alarsite (aluminum orthoarsenate); DFT (LDA) (remark: doubtful: it includes the strain energy of another functional's geometry); formation energy -2.18 eV/atom [measured: formation enthalpy -1431.1 kJ/mol (298.15 K)]
cubic ordered Mg0.75Zn0.25S (Pm-3m); PBE+D3; bulk modulus 80 GPa
orthorhombic PtNiGe2(010) surface (Pmc2_1), 11.9 Å film; DFT (PBE); work function 4.67 eV
monoclinic PdNi3Si4 (Pm), neutral silicon on the nickel site (site 3 of 3), 32-atom cell; DFT (r2SCAN); density of states within about 0.4 eV of the Fermi level 0.311 states/eV per atom
TaWS2Se2 (P3m1), Bi substituting for Ta (next to 3 S and 3 Se), 1 in 6; PET-OMat-S (machine-learned potential) (remark: doubtful: it includes the strain energy of another functional's geometry); substitution energy 4.44 eV
Rb2SiBrI5 (I4mm), (100) surface, 15.8 Å film; DFT (PBEsol); ionization potential 5.63 eV
tetragonal CaCr2O4 (calcium chromite) (I4_1/amd), platinum-for-chromium substitution, 1 in 8; DFT (PBEsol); calculated widest gap near the Fermi level 0.605 eV; calculated gap between filled and empty levels 0.000 eV
orthorhombic TaNb2CN2(010) surface (Imm2), 4.4 Å film; DFT (PBE); mean distance to the nearest neighbour 2.136 Å; distance between the film's outermost nuclei 2.615 Å; shortest distance between two atoms 2.001 Å